crystal, symmetry, case, theory, remark, result, lab value
Hf₂BO₈P, #119, "temperature: 300, grain: 20", DFT-r2SCAN, -, "r2SCAN-BTE phonon thermal conductivity at 300 K, maximised over all directions 20.95 W/mK; average LTC at 300 K excluding isotope scattering, from r2SCAN Boltzmann transport calculations 18.48 W/mK; four-phonon contribution to the total scattering rate of heat-carrying phonons at 300 K (BTE, r2SCAN) 4.0 %; Λ50 at 300 K (phonon BTE, r2SCAN) 95.0 nm; r2SCAN-BTE κl ∥ a at 300 K 17.07 W/mK; component of the lattice thermal conductivity tensor along b at 300 K (DFT-r2SCAN, BTE) 17.07 W/mK", -
ZnGa2GeN4, Cmc21, temperature: 300, DFT-r2SCAN, -, "r2SCAN-BTE phonon thermal conductivity at 300 K, maximised over all directions 101.93 W/mK; average LTC at 300 K excluding isotope scattering, from r2SCAN Boltzmann transport calculations 100.79 W/mK; four-phonon contribution to the total scattering rate of heat-carrying phonons at 300 K (BTE, r2SCAN) 3.6 %; Λ50 at 300 K (phonon BTE, r2SCAN) 528.3 nm; r2SCAN-BTE κl ∥ a at 300 K 89.03 W/mK; component of the lattice thermal conductivity tensor along b at 300 K (DFT-r2SCAN, BTE) 83.36 W/mK", -
RhYTe, #216, temperature: 300, DFT-r2SCAN, -, "r2SCAN-BTE phonon thermal conductivity at 300 K, maximised over all directions 7.24 W/mK; average LTC at 300 K excluding isotope scattering, from r2SCAN Boltzmann transport calculations 7.35 W/mK; four-phonon contribution to the total scattering rate of heat-carrying phonons at 300 K (BTE, r2SCAN) 12.3 %; Λ50 at 300 K (phonon BTE, r2SCAN) 25.6 nm; r2SCAN-BTE κl ∥ a at 300 K 7.24 W/mK; component of the lattice thermal conductivity tensor along b at 300 K (DFT-r2SCAN, BTE) 7.24 W/mK", -
ZnBe2S3, Imm2, temperature: 300, DFT-r2SCAN, -, "r2SCAN-BTE phonon thermal conductivity at 300 K, maximised over all directions 35.29 W/mK; average LTC at 300 K excluding isotope scattering, from r2SCAN Boltzmann transport calculations 30.60 W/mK; four-phonon contribution to the total scattering rate of heat-carrying phonons at 300 K (BTE, r2SCAN) 5.2 %; Λ50 at 300 K (phonon BTE, r2SCAN) 332.2 nm; r2SCAN-BTE κl ∥ a at 300 K 35.29 W/mK; component of the lattice thermal conductivity tensor along b at 300 K (DFT-r2SCAN, BTE) 25.88 W/mK", -
GaZn₃O₃N, #156, temperature: 300, DFT-r2SCAN, -, "r2SCAN-BTE phonon thermal conductivity at 300 K, maximised over all directions 47.96 W/mK; average LTC at 300 K excluding isotope scattering, from r2SCAN Boltzmann transport calculations 47.14 W/mK; four-phonon contribution to the total scattering rate of heat-carrying phonons at 300 K (BTE, r2SCAN) 9.9 %; Λ50 at 300 K (phonon BTE, r2SCAN) 157.7 nm; r2SCAN-BTE κl ∥ a at 300 K 47.96 W/mK; component of the lattice thermal conductivity tensor along b at 300 K (DFT-r2SCAN, BTE) 47.96 W/mK", -
PtHfSi, #216, temperature: 300, DFT-r2SCAN, -, "r2SCAN-BTE phonon thermal conductivity at 300 K, maximised over all directions 22.87 W/mK; average LTC at 300 K excluding isotope scattering, from r2SCAN Boltzmann transport calculations 23.53 W/mK; four-phonon contribution to the total scattering rate of heat-carrying phonons at 300 K (BTE, r2SCAN) 6.2 %; Λ50 at 300 K (phonon BTE, r2SCAN) 103.7 nm; r2SCAN-BTE κl ∥ a at 300 K 22.87 W/mK; component of the lattice thermal conductivity tensor along b at 300 K (DFT-r2SCAN, BTE) 22.87 W/mK", -
TaLu₃O₇, #20, -, DFT-r2SCAN, -, "r2SCAN-BTE phonon thermal conductivity at 300 K, maximised over all directions 2.65 W/mK", -
AlInSb₂, #160, temperature: 300, r²SCAN+rVV10, -, "r2SCAN-BTE phonon thermal conductivity at 300 K, maximised over all directions 18.05 W/mK; average LTC at 300 K excluding isotope scattering, from r2SCAN Boltzmann transport calculations 16.59 W/mK; four-phonon contribution to the total scattering rate of heat-carrying phonons at 300 K (dispersion-corrected r2SCAN) 19 %; Λ50 at 300 K (phonon BTE, r2SCAN) 128.5 nm; r2SCAN-BTE κl ∥ a at 300 K 18.05 W/mK; component of the lattice thermal conductivity tensor along b at 300 K (DFT-r2SCAN, BTE) 18.05 W/mK", -
Zn₂AsN₃, #36, temperature: 300, DFT-r2SCAN, -, "r2SCAN-BTE phonon thermal conductivity at 300 K, maximised over all directions 40.25 W/mK; average LTC at 300 K excluding isotope scattering, from r2SCAN Boltzmann transport calculations 39.58 W/mK; four-phonon contribution to the total scattering rate of heat-carrying phonons at 300 K (BTE, r2SCAN) 4.6 %; Λ50 at 300 K (phonon BTE, r2SCAN) 329.7 nm; r2SCAN-BTE κl ∥ a at 300 K 37.12 W/mK; component of the lattice thermal conductivity tensor along b at 300 K (DFT-r2SCAN, BTE) 36.77 W/mK", -
InCd₆Sb₄I₃, #119, -, r²SCAN+rVV10, -, "r2SCAN-BTE phonon thermal conductivity at 300 K, maximised over all directions 1.00 W/mK", -
InGeTaO₆, #102, temperature: 300, DFT-r2SCAN, -, "r2SCAN-BTE phonon thermal conductivity at 300 K, maximised over all directions 13.35 W/mK; average LTC at 300 K excluding isotope scattering, from r2SCAN Boltzmann transport calculations 13.21 W/mK; four-phonon contribution to the total scattering rate of heat-carrying phonons at 300 K (BTE, r2SCAN) 3.3 %; Λ50 at 300 K (phonon BTE, r2SCAN) 63.1 nm; r2SCAN-BTE κl ∥ a at 300 K 13.35 W/mK; component of the lattice thermal conductivity tensor along b at 300 K (DFT-r2SCAN, BTE) 13.35 W/mK", -
CsAlO2, Cmce, temperature: 300, DFT-r2SCAN, -, "r2SCAN-BTE phonon thermal conductivity at 300 K, maximised over all directions 5.32 W/mK; average LTC at 300 K excluding isotope scattering, from r2SCAN Boltzmann transport calculations 3.59 W/mK; four-phonon contribution to the total scattering rate of heat-carrying phonons at 300 K (BTE, r2SCAN) 10.2 %; Λ50 at 300 K (phonon BTE, r2SCAN) 4.8 nm; r2SCAN-BTE κl ∥ a at 300 K 5.32 W/mK; component of the lattice thermal conductivity tensor along b at 300 K (DFT-r2SCAN, BTE) 0.84 W/mK", -
PdHfGe, #216, temperature: 300, DFT-r2SCAN, -, "r2SCAN-BTE phonon thermal conductivity at 300 K, maximised over all directions 18.76 W/mK; average LTC at 300 K excluding isotope scattering, from r2SCAN Boltzmann transport calculations 19.20 W/mK; four-phonon contribution to the total scattering rate of heat-carrying phonons at 300 K (BTE, r2SCAN) 3.0 %; Λ50 at 300 K (phonon BTE, r2SCAN) 143.2 nm; r2SCAN-BTE κl ∥ a at 300 K 18.76 W/mK; component of the lattice thermal conductivity tensor along b at 300 K (DFT-r2SCAN, BTE) 18.76 W/mK", -
Zn₂SeS, #115, temperature: 300, DFT-r2SCAN, -, "r2SCAN-BTE phonon thermal conductivity at 300 K, maximised over all directions 19.79 W/mK; average LTC at 300 K excluding isotope scattering, from r2SCAN Boltzmann transport calculations 19.85 W/mK; four-phonon contribution to the total scattering rate of heat-carrying phonons at 300 K (BTE, r2SCAN) 13.9 %; Λ50 at 300 K (phonon BTE, r2SCAN) 276.3 nm; r2SCAN-BTE κl ∥ a at 300 K 19.79 W/mK; component of the lattice thermal conductivity tensor along b at 300 K (DFT-r2SCAN, BTE) 19.79 W/mK", -
zircon-type YAsO4, I41/amd, temperature: 300, DFT-r2SCAN, -, "r2SCAN-BTE phonon thermal conductivity at 300 K, maximised over all directions 18.04 W/mK; average LTC at 300 K excluding isotope scattering, from r2SCAN Boltzmann transport calculations 13.46 W/mK; four-phonon contribution to the total scattering rate of heat-carrying phonons at 300 K (BTE, r2SCAN) 5.3 %; Λ50 at 300 K (phonon BTE, r2SCAN) 35.6 nm; r2SCAN-BTE κl ∥ a at 300 K 11.15 W/mK; component of the lattice thermal conductivity tensor along b at 300 K (DFT-r2SCAN, BTE) 11.15 W/mK", -
PbCs₂Ge, #112, temperature: 300, DFT-r2SCAN, -, "r2SCAN-BTE phonon thermal conductivity at 300 K, maximised over all directions 0.21 W/mK; average LTC at 300 K excluding isotope scattering, from r2SCAN Boltzmann transport calculations 0.19 W/mK; four-phonon contribution to the total scattering rate of heat-carrying phonons at 300 K (BTE, r2SCAN) 8.0 %; Λ50 at 300 K (phonon BTE, r2SCAN) 19.5 nm; r2SCAN-BTE κl ∥ a at 300 K 0.19 W/mK; component of the lattice thermal conductivity tensor along b at 300 K (DFT-r2SCAN, BTE) 0.19 W/mK", -
Ga₃CdSiP₅, #20, temperature: 300, DFT-r2SCAN, -, "r2SCAN-BTE phonon thermal conductivity at 300 K, maximised over all directions 25.44 W/mK; average LTC at 300 K excluding isotope scattering, from r2SCAN Boltzmann transport calculations 22.95 W/mK; four-phonon contribution to the total scattering rate of heat-carrying phonons at 300 K (BTE, r2SCAN) 8.2 %; Λ50 at 300 K (phonon BTE, r2SCAN) 609.5 nm; r2SCAN-BTE κl ∥ a at 300 K 23.59 W/mK; component of the lattice thermal conductivity tensor along b at 300 K (DFT-r2SCAN, BTE) 17.03 W/mK", -
InCdAsS, #160, -, r²SCAN+rVV10, -, "r2SCAN-BTE phonon thermal conductivity at 300 K, maximised over all directions 12.54 W/mK", -
MgSb₂Te₂Se₂, #166, temperature: 300, r²SCAN+rVV10, -, "r2SCAN-BTE phonon thermal conductivity at 300 K, maximised over all directions 1.90 W/mK; average LTC at 300 K excluding isotope scattering, from r2SCAN Boltzmann transport calculations 1.48 W/mK; four-phonon contribution to the total scattering rate of heat-carrying phonons at 300 K (BTE, r2SCAN) 9.9 %; Λ50 at 300 K (phonon BTE, r2SCAN) 18.6 nm; r2SCAN-BTE κl ∥ a at 300 K 1.90 W/mK; component of the lattice thermal conductivity tensor along b at 300 K (DFT-r2SCAN, BTE) 1.90 W/mK", -
ZrSn2O6, Cmmm, temperature: 300, DFT-r2SCAN, -, "r2SCAN-BTE phonon thermal conductivity at 300 K, maximised over all directions 32.67 W/mK; average LTC at 300 K excluding isotope scattering, from r2SCAN Boltzmann transport calculations 25.08 W/mK; four-phonon contribution to the total scattering rate of heat-carrying phonons at 300 K (BTE, r2SCAN) 5.0 %; Λ50 at 300 K (phonon BTE, r2SCAN) 56.4 nm; r2SCAN-BTE κl ∥ a at 300 K 19.80 W/mK; component of the lattice thermal conductivity tensor along b at 300 K (DFT-r2SCAN, BTE) 20.65 W/mK", -
AlNaSi₂O₆ jadeite, -, temperature: 300, DFT-r2SCAN, -, "r2SCAN-BTE phonon thermal conductivity at 300 K, maximised over all directions 12.26 W/mK; average LTC at 300 K excluding isotope scattering, from r2SCAN Boltzmann transport calculations 9.54 W/mK; four-phonon contribution to the total scattering rate of heat-carrying phonons at 300 K (BTE, r2SCAN) 8.1 %; Λ50 at 300 K (phonon BTE, r2SCAN) 35.1 nm; r2SCAN-BTE κl ∥ a at 300 K 8.07 W/mK; component of the lattice thermal conductivity tensor along b at 300 K (DFT-r2SCAN, BTE) 8.24 W/mK", "thermal conductivity 5.6 W/(m K) (jadeite, 298 K, average of literature measurements, mostly 20-35 C)"
Sc₃LaTe₆, #12, temperature: 300, DFT-r2SCAN, -, "r2SCAN-BTE phonon thermal conductivity at 300 K, maximised over all directions 3.31 W/mK; average LTC at 300 K excluding isotope scattering, from r2SCAN Boltzmann transport calculations 2.73 W/mK; four-phonon contribution to the total scattering rate of heat-carrying phonons at 300 K (BTE, r2SCAN) 5.0 %; Λ50 at 300 K (phonon BTE, r2SCAN) 38.8 nm; r2SCAN-BTE κl ∥ a at 300 K 3.30 W/mK; component of the lattice thermal conductivity tensor along b at 300 K (DFT-r2SCAN, BTE) 2.77 W/mK", -
β-AlGaO₃, -, "temperature: 300, grain: 20", DFT-r2SCAN, -, "r2SCAN-BTE phonon thermal conductivity at 300 K, maximised over all directions 36.34 W/mK; average LTC at 300 K excluding isotope scattering, from r2SCAN Boltzmann transport calculations 26.94 W/mK; four-phonon contribution to the total scattering rate of heat-carrying phonons at 300 K (BTE, r2SCAN) 3.1 %; Λ50 at 300 K (phonon BTE, r2SCAN) 71.3 nm; r2SCAN-BTE κl ∥ a at 300 K 19.80 W/mK; component of the lattice thermal conductivity tensor along b at 300 K (DFT-r2SCAN, BTE) 36.34 W/mK", -
LaIr4Sn3Sb9, R3, temperature: 300, r²SCAN+rVV10, -, "r2SCAN-BTE phonon thermal conductivity at 300 K, maximised over all directions 2.97 W/mK; average LTC at 300 K excluding isotope scattering, from r2SCAN Boltzmann transport calculations 2.93 W/mK; four-phonon contribution to the total scattering rate of heat-carrying phonons at 300 K (BTE, r2SCAN) 11.7 %; Λ50 at 300 K (phonon BTE, r2SCAN) 63.6 nm; r2SCAN-BTE κl ∥ a at 300 K 2.88 W/mK; component of the lattice thermal conductivity tensor along b at 300 K (DFT-r2SCAN, BTE) 2.88 W/mK", -
Ga₂TlKTe₃, #10, temperature: 300, r²SCAN+rVV10, -, "r2SCAN-BTE phonon thermal conductivity at 300 K, maximised over all directions 0.43 W/mK; average LTC at 300 K excluding isotope scattering, from r2SCAN Boltzmann transport calculations 0.35 W/mK; four-phonon contribution to the total scattering rate of heat-carrying phonons at 300 K (BTE, r2SCAN) 23.9 %; Λ50 at 300 K (phonon BTE, r2SCAN) 5.1 nm; r2SCAN-BTE κl ∥ a at 300 K 0.41 W/mK; component of the lattice thermal conductivity tensor along b at 300 K (DFT-r2SCAN, BTE) 0.31 W/mK", -
BeCu₂GeS₄, #121, -, DFT-r2SCAN, -, "r2SCAN-BTE phonon thermal conductivity at 300 K, maximised over all directions 9.48 W/mK", -
Cs₅SiBiAs₂, #11, temperature: 300, DFT-r2SCAN, -, "r2SCAN-BTE phonon thermal conductivity at 300 K, maximised over all directions 0.26 W/mK; average LTC at 300 K excluding isotope scattering, from r2SCAN Boltzmann transport calculations 0.21 W/mK; four-phonon contribution to the total scattering rate of heat-carrying phonons at 300 K (BTE, r2SCAN) 21.2 %; Λ50 at 300 K (phonon BTE, r2SCAN) 2.7 nm; r2SCAN-BTE κl ∥ a at 300 K 0.16 W/mK; component of the lattice thermal conductivity tensor along b at 300 K (DFT-r2SCAN, BTE) 0.26 W/mK", -
Mn3VS4, Pm-3m, temperature: 300, r²SCAN+rVV10, without scattering by spins, "r2SCAN-BTE phonon thermal conductivity at 300 K, maximised over all directions 9.39 W/mK; average LTC at 300 K excluding isotope scattering, from r2SCAN Boltzmann transport calculations 9.40 W/mK; r2SCAN-BTE κl ∥ a at 300 K 9.39 W/mK; component of the lattice thermal conductivity tensor along b at 300 K (DFT-r2SCAN, BTE) 9.39 W/mK; lattice thermal conductivity κL in the c direction at 300 K from the phonon BTE with the r2SCAN functional 9.39 W/mK", -
Cu₂SiTe₃, #9, temperature: 300, DFT-r2SCAN, -, "r2SCAN-BTE phonon thermal conductivity at 300 K, maximised over all directions 6.72 W/mK; average LTC at 300 K excluding isotope scattering, from r2SCAN Boltzmann transport calculations 6.48 W/mK; four-phonon contribution to the total scattering rate of heat-carrying phonons at 300 K (BTE, r2SCAN) 11.8 %; Λ50 at 300 K (phonon BTE, r2SCAN) 126.2 nm; r2SCAN-BTE κl ∥ a at 300 K 6.69 W/mK; component of the lattice thermal conductivity tensor along b at 300 K (DFT-r2SCAN, BTE) 6.25 W/mK", -
CdHg₂K₂S₄, #60, temperature: 300, r²SCAN+rVV10, -, "r2SCAN-BTE phonon thermal conductivity at 300 K, maximised over all directions 1.11 W/mK; average LTC at 300 K excluding isotope scattering, from r2SCAN Boltzmann transport calculations 0.90 W/mK; four-phonon contribution to the total scattering rate of heat-carrying phonons at 300 K (BTE, r2SCAN) 16.6 %; Λ50 at 300 K (phonon BTE, r2SCAN) 14.0 nm; r2SCAN-BTE κl ∥ a at 300 K 0.92 W/mK; component of the lattice thermal conductivity tensor along b at 300 K (DFT-r2SCAN, BTE) 1.11 W/mK", -
Hg₃MgAs₁₆, #2, -, DFT-r2SCAN, -, "r2SCAN-BTE phonon thermal conductivity at 300 K, maximised over all directions 0.63 W/mK", -
ZnHgTe₂, #122, temperature: 300, DFT-r2SCAN, -, "r2SCAN-BTE phonon thermal conductivity at 300 K, maximised over all directions 1.12 W/mK; average LTC at 300 K excluding isotope scattering, from r2SCAN Boltzmann transport calculations 1.10 W/mK; four-phonon contribution to the total scattering rate of heat-carrying phonons at 300 K (BTE, r2SCAN) 30.0 %; Λ50 at 300 K (phonon BTE, r2SCAN) 50.5 nm; r2SCAN-BTE κl ∥ a at 300 K 1.08 W/mK; component of the lattice thermal conductivity tensor along b at 300 K (DFT-r2SCAN, BTE) 1.08 W/mK", -